Calculated properties

Task: estimate the RPBE on r2SCAN geometries result for the recoil ejection of SiH3 from the surface of Si(111), with one H on each top Si atom, then modified (added HCl: 3.5 per nm²) (kick along the outward normal to the group SiH3 as a whole, which has 1 Si-Si bond to the surface and whose Si lies 0.89 Å below the highest atom, 1.15 nm² cell at 0 K) (remark: the same calculation in r2SCAN missed its lab check on differences between elements' cohesive energies).
Answer: frozen-atom removal energy (to take neutral SiH3 far away with every atom frozen) 2.70 eV

Task: estimate the r2SCAN on r2SCAN+rVV10 geometries result for the adsorbed product of the step NH2* → NH* + H* (earlier: NH2 is adsorbed alone) on adsorbate-free Pt(111) (coverage 0.94 per nm²) (remark: the program warned about the relaxation's electronic state; the product may have lower forms).
Answer: work function with the adsorbate 5.34 eV

Q: What does r2SCAN ΔSCF on r2SCAN+rVV10 geometries give for an N atom (in C8H26N4Zr; bonded to 2 C and Zr; one of 2 alike) of reacted Zr(NMe2)4 (turned into C8H26N4Zr (with H2 from the slab, on O)) on hydroxylated anatase TiO2(001) surface (4.7 terminal OH/nm²) (coverage 0.78 per nm²) (remark: not checked against measurements; the real surface's full reconstruction is left out; other products may be lower)?
A: The core-level N 1s binding-energy shift (relative to N bonded to 2 C and Zr in gaseous Zr(NMe2)4) is 0.29 eV, the initial-state part of the N 1s shift (relative to N bonded to 2 C and Zr in gaseous Zr(NMe2)4) is 1.31 eV and the final-state (screening) part of the N 1s shift (relative to N bonded to 2 C and Zr in gaseous Zr(NMe2)4) is -1.02 eV.

Q: What does DD-RSH-CAM give for the point defect Se_F in rutile MgF2 (remark: a further charge may be stable; the carriers may be the host's own; a charge may not be stable; this method missed its lab check)?
A: The highest stable charge is 5 e.

Q: What does DFT-r2SCAN give for an O atom (bonded to 1 In and 3 Zn; 3.10 Å from the defect) at an O vacancy with one H 2.3 Å away (charge -1; as H on metal; the missing O was bonded to 1 In and 3 Zn; the metals nearest to the vacant site are In at 1.5 Å, Zn at 1.7 Å, Zn at 1.9 Å, Zn at 2.4 Å and Zn at 3.4 Å) in amorphous In-Zn oxide (In:Zn = 1:1) (remark: such values missed their lab check; a learned potential made the glass; it may ionize in a larger cell; metals trap two of the electrons, and in HSE06 such forms are almost never as stable as charge +1)?
A: The quadrupole coupling C_Q of ¹⁷O is -2.36 MHz and the field-gradient asymmetry η is 0.67.

Q: What does DFT-r2SCAN give for the (Ti_Hf + Li_i) complex in baddeleyite-type HfO2 (net spin 1 μB at charge +2 and 0 μB at charge +1) (remark: the same atoms are lower as another defect; one charge would lose its carrier to a band)?
A: The mass-weighted displacement ΔQ between the charge states (+2/+1) is 2.92 amu^½ Å and the largest displacement of an atom between the charge states (+2/+1) is 0.25 Å.

Q: What does r2SCAN+rVV10//rev-vdW-DF2 give for the reaction Ru(EtCp)(dmpd)* → Ru(dmpd)* + (EtCp)* on Ru(10-11) (dmpd: 2,4-dimethylpentadienyl) (remark: this method puts whole depositions too far uphill)?
A: The reaction energy (each species adsorbed separately) is -3.73 eV.

Task: estimate the DFT-HSE06 result for the (P_Si + Ti_Si) complex in 4H-SiC (4H polytype, charge 0, spin 1/2, on the quasi-cubic site of Si and the quasi-cubic site of Si, about C1 symmetry, nucleus: Si with 4 C at 1.85 to 1.91 Å, 3.17 Å from the atom with the most spin) (remark: the isotropic part lacks core polarization).
Answer: principal ²⁹Si hyperfine value (smallest in size) -28.3 MHz, principal ²⁹Si hyperfine value (middle in size) -28.3 MHz and principal ²⁹Si hyperfine value (largest in size) -31.8 MHz

Task: estimate the r2SCAN+rVV10 result for a 4-atom Bi nanocluster on the hydroxylated α-Al2O3(0001) surface carrying 15.3 bridging OH per nm² (unreacted with the surface) (remark: this method missed its lab check; the flat form isn't level).
Answer: energy of the heaped or upright form less the flat-lying form -1.50 eV

Q: What does TASK on r2SCAN geometries give for rutile GeO2 (P42/mnm) with W/(W+Ge) = 2.08% (7.5×10²⁰ cm⁻³) (periodic array of neutral dopants, at the undoped r2SCAN lattice, site symmetry mmm, no spin-orbit coupling) (remark: not checked against measurements; another form is close in energy, and other methods may prefer it; one dopant per cell can't show mixed charge states)?
A: The number of free carriers per dopant in the host's bands is 0.00.

Q: What does PBE0-D3(BJ)//ωB97X-D3(BJ) give for the protolytic ligand substitution of Al(C2H5)3(g) with CH3C(O)OH(g) that produces Al(CH3C(O)O)(C2H5)2(g) and releases C2H6(g) (remark: the same calculation in ωB97M-V missed its lab check on activation energies)?
A: The activation enthalpy at 298 K (from separated reactants, singlet path) is -98.1 kJ/mol.

Task: estimate the ωB97M-V//ωB97X-D3(BJ) result for the gas-phase dissociative ionization e⁻ + RhCp(CO)(thf) → RhCp(CO) + THF⁺ + 2 e⁻ (thf: tetrahydrofuran) (remark: not checked against measurements; a ground state's spin is unsure).
Answer: thermochemical threshold energy at 0 K 10.21 eV

Q: What does r2SCAN+rVV10 give for a polar orthorhombic Hf0.5Zr0.5O2(111) thin film (space group Pca2_1) with platinum (111) top and bottom electrodes shorted together (6 cation planes thick, ordered alloy, fcc Pt strained to fit the film, abrupt single-domain model, polarization counted from cubic fluorite, with W in place of all the outermost cations and 1 O added for each outermost cation at its top interface, polarized away from the top interface, at the interface that the polarization points toward) (remark: not checked against measurements; an electrode reconstructed; the film became distorted at an interface)?
A: The areal density of contacts from the film's O to the electrode's Pt is 6.6 per nm², the shortest length of contacts from the film's O to the electrode's Pt is 2.07 Å, the mean length of contacts from the film's O to the electrode's Pt is 2.15 Å, the areal density of contacts from the film's Hf to the electrode's Pt is 13.3 per nm², the shortest length of contacts from the film's Hf to the electrode's Pt is 2.84 Å and the mean length of contacts from the film's Hf to the electrode's Pt is 3.27 Å.

Task: estimate the r2SCAN on HSE06 geometries result for the point defect Cd_Ge in rutile GeO2 (P4_2/mnm) (charge 0, spin 1, about D2h symmetry, nucleus: O with 2 Ge at 1.84 to 1.87 Å and 1 Cd at 2.06 Å, 2.06 Å from the atom with the most spin, mean of 4 alike).
Answer: quadrupole coupling eQVzz/h of ¹⁷O 8.84 MHz and net spin on the atom (in its Voronoi cell) 0.230 electrons

Task: estimate the LAK on r2SCAN geometries result for an O atom (bonded to 1 Ga and 3 Zn; 2.71 Å from the defect) at interstitial H (charge +1; as a hydroxyl; nearest metals Zn at 2.4 Å, Zn at 2.5 Å, Zn at 2.6 Å, Zn at 2.6 Å and Ga at 2.8 Å) in non-crystalline Ga-Zn oxide of metal composition Ga:Zn = 1:5 (remark: such values missed their lab check; a learned potential made the glass).
Answer: quadrupole coupling C_Q of ¹⁷O 3.25 MHz

Task: estimate the harmonic transition-state theory on RPBE//rev-vdW-DF2 result for HCHO(ads) → CH2(ads) + O(ads) on Rh(111) at a F precoverage of 11.9 nm⁻² (1.01 nm² cell) (remark: the barrier may be too high, as the path starts above the reactants' lowest state; the layer rearranges into a higher form than its reference, and a lower one may exist).
Answer: log10 of the forward rate constant in s⁻¹ (200 °C) -25.9, log10 of the forward rate constant in s⁻¹ (300 °C) -19.3, log10 of the forward rate constant in s⁻¹ (400 °C) -14.6, log10 of the backward rate constant in s⁻¹ (300 °C, per site at unit coverages) -7.5 and log10 of the reaction probability per collision from the gas (300 °C, if the layer doesn't block it) -33.6

Task: estimate the PBEsol + harmonic transition-state theory on rescaled r2SCAN geometries and vibrations result for O_i diffusion in HfB2 (P6/mmm) (in the fastest direction, along [001], under 1 bar each of H2O and H2, as if the solution stayed dilute and no compound formed) (remark: not checked against measurements).
Answer: log10 of the permeability in atoms/(m s) (100 °C) -51.2, log10 of the permeability in atoms/(m s) (400 °C) -19.1 and log10 of the permeability in atoms/(m s) (800 °C) -4.1

Q: What does LC-ωPBE give for a threefold-coordinated Si with two Si and one O neighbours and a dangling bond, near the SiO2/Si(001) interface (model 3) (0.7 Å into the Si from interface 2, total charge 0, reaction: Si• + H2O → Si-OH + H) (remark: one path at one site in one model; the bonds that change differ from those named; the released atom ends up bonded, not free; only one step of a longer route, starting from an intermediate; not checked against measurements)?
A: The energy of the transition state relative to the neutral dangling bond alone and H2O in the gas is 1.37 eV.

Q: What does r2SCAN+rVV10 give for Al0.75Sc0.25N (wurtzite), Ca content 8.33% and Ti content 8.33% of cation sites (stress-free, one quasi-random Al28Sc12Ti4Ca4N48 cell, lowest unconstrained path found for polarization reversal in 48 formula units) (remark: not checked against measurements)?
A: The switching barrier is 60.3 meV per formula unit.

Q: What does r2SCAN with half a core hole give for an O atom (neighbours Zn at 2.01 Å (which has 4 O), Zn at 2.03 Å (5 O), In at 2.05 Å (4 O), In at 2.25 Å (4 O); 2.44 Å from the defect) at an O vacancy (charge 0; the missing O was bonded to 4 In; nearest metals In at 1.7 Å, In at 1.8 Å, In at 2.5 Å, Zn at 2.9 Å and In at 2.9 Å) in non-crystalline In-Zn oxide of metal composition In:Zn = 1:2 (1 eV broadening, energy scale calibrated to ZnO's measured peak) (remark: such values missed their lab check; a learned potential made the glass; includes a lasting rearrangement of the glass)?
A: The onset of the O K-edge absorption (where the cross-section reaches 0.25 Mb) is 530.78 eV, the centroid of the O K-edge absorption (over 528 to 548 eV) is 538.62 eV, the peak energy of the O K-edge absorption (1st of 4 peaks) is 531.9 eV, the peak energy of the O K-edge absorption (2nd of 4 peaks) is 534.3 eV, the peak energy of the O K-edge absorption (3rd of 4 peaks) is 538.7 eV and the peak energy of the O K-edge absorption (4th of 4 peaks) is 541.3 eV.

Q: What does RPBE give for Pb_1 on W(110) (remark: the same calculation in r2SCAN+rVV10 missed its lab check on metal adatoms)?
A: The adsorption energy from the free atom (negative if bound) is -3.591 eV.

Q: What does DFT-r2SCAN give for the layered hexagonal polymorph of AlN (kept unbuckled) with yttrium on 25% of all metal sites and every other basal plane left dopant-free (stress-free, Al36Y12N48 cell) (remark: not checked against measurements)?
A: The energy relative to the wurtzite phase is 206.3 meV per formula unit.

Task: estimate the r2SCAN+rVV10 result for the etch step (*N)3Si(NH2) + HCl(g) → (*N)3SiCl + NH3(g) (HCl replacing NH2) on a-Si3N4 surface model with 4.3 NH2 sites and 4.3 NH sites per nm² (at the Si that starts bonded to N at 1.73, N at 1.73, N at 1.79 and N at 1.79 Å, whose 1.73 Å bond breaks, 1.16 nm² cell) (remark: a proton is already shared or passed in the adsorbed state; one patch of a glass that a learned potential made; one site of one small amorphous model; the surface is metastable, as it has a lower form).
Answer: zero-point correction to the adsorption energy before reaction 0.15 eV

Task: estimate the DD-r2SCAN result for the point defect S_O in HfZrO4 (Pc) (on the O site with 2 Hf + 1 Zr neighbours at a mean 2.11 Å, net spin 1 μB at charge +3 and 0 μB at charge +2, in a metastable form at charge +2) (remark: one charge is never the lowest (negative U); the carrier changes its orbital on the way; from an extrapolated curve; such barriers missed their lab check, and real ones can be far lower).
Answer: classical capture barrier from the configuration-coordinate curves (electron capture at charge +3) 1.55 eV